Simulation summary

formula  functional  remark  result
C-decorated Ru (11-22) grain boundary (interstitial sites 2 and 3 occupied)  PET-MAD (a learned potential)  -  average segregation energy per defect -0.831 eV; grain boundary energy -0.588 J m-2; grain-boundary free volume 0.380 Å
insertion of GeHCl into the ClH2Si–Cl bond  ωB97M-V (PySCF)  -  dissociation energy of the complex back to reactants 26.98 kJ mol⁻¹; energy of reaction -69.70 kJ mol⁻¹
oxygen on a monolayer of Ti on Re(0001) at +2% strain  the mean of r2SCAN and BEEF-vdW  may be unconverged  Φ(1/4 ML) − Φ(clean) 0.19 eV
As hopping along Ge(for Si²⁺)-O-Si⁴⁺ at a Si(111)/SiO2 interface, model A (across 5: Si-O-Si 130°) at -5.0% strain  PET-MAD (a learned potential)  -  formation energy with the atom's chemical potential taken in crystalline Si 3.38 eV; reaction energy ΔE for the diffusion step 0.894 eV
insertion SiHF + H3Si–SiH2OH → H3Si–SiHF–SiH2OH  HSE06 (PySCF)  -  insertion barrier ΔE‡ -10.16 kJ mol⁻¹; energy of reaction -188.81 kJ mol⁻¹; singlet–triplet gap of the inserting species 138.64 kJ mol⁻¹
Σ = 11 (332) boundary in copper  PET-MAD (a learned potential)  -  grain-boundary free volume 0.231 Å
Sb for Ge in plane 1 (site 2, with 1 Ti, 1 Ge and 2 Si as neighbours) at a contact of amorphous Ti0.62(Si,Ge)0.38 on Si0.5Ge0.5, sample 2  PET-MAD (a learned potential, unrelaxed)  -  segregation energy relative to the bulk -0.742 eV
B-doped Cu Σ3(111) grain boundary (interstitial site 1)  PET-MAD (a learned potential)  -  average segregation energy per defect -0.203 eV; grain boundary energy -0.561 J m-2; grain-boundary free volume 1.18 Å
O on Ac(111) under -4.8% strain  PET-MAD (a learned potential)  -  adsorption energy E_ads of O at 1/4 monolayer -6.27 eV; E_ads(O) from 1/4 to 1/2 ML -6.23 eV; oxygen adsorption energy for the coverage step from 1/2 to 1 ML -6.21 eV; out-of-plane O vibration frequency at 1/4 monolayer 308 cm-1
Mo Σ5(310) GB + V_Mo (tight site, ×3 cell)  LDA (SIESTA, unrelaxed, basis: double-ζ polarised, transmission mesh ang: 130)  -  RA product 0.8269 fΩ m²
a (20-23) grain boundary in Ru with O in hole 1 and O in hole 3 and O for its roomy atom  LDA (VASP, on a learned potential's structure, mesh ang: 40)  -  average segregation energy per defect -1.81 eV; grain boundary energy -0.94 J m-2
P substituting for Si in plane 1 of the interface between Si0.5Ge0.5 and amorphous Ti0.62(Si,Ge)0.38 (site 4, 2 Ti and 3 Ge neighbors, sample 1)  r²SCAN  -  change in volume relative to the undoped structure -0.688 Å3; residual energy (dopant removed) 0.0011 eV; unrecovered volume change after removing the dopant (magnitude) 0.18 Å3
O on Re(0001) under +4.8% strain  PET-MAD (a learned potential)  -  adsorption energy E_ads of O at 1/4 monolayer -5.24 eV; E_ads(O) from 1/4 to 1/2 ML -4.97 eV; oxygen adsorption energy for the coverage step from 1/2 to 1 ML -4.06 eV; out-of-plane O vibration frequency at 1/4 monolayer 516 cm-1
sample 1 of the Si/amorphous Ti0.50Si0.50 junction with Si replaced by B at site 5 of the film (neighbour shell of 5 Ti and 3 Si)  r2SCAN (VASP, relaxed)  -  segregation energy relative to the bulk -0.369 eV; electron injection barrier shift -0.0181 eV; change in volume relative to the undoped structure -6.78 Å3
O on W(110) exposed to 3 L O2 at 350 K  kinetic Monte Carlo on the mean of r2SCAN and BEEF-vdW  -  oxygen surface coverage 0.30 ML
Σ11(113) Co GB in a 2-fold simulation cell with solute N inserted into interstitial void 1  r²SCAN  -  average segregation energy per defect -0.659 eV; grain boundary energy 0.0401 J m-2; grain-boundary free volume 0.222 Å; RA product 0.6669 fΩ m²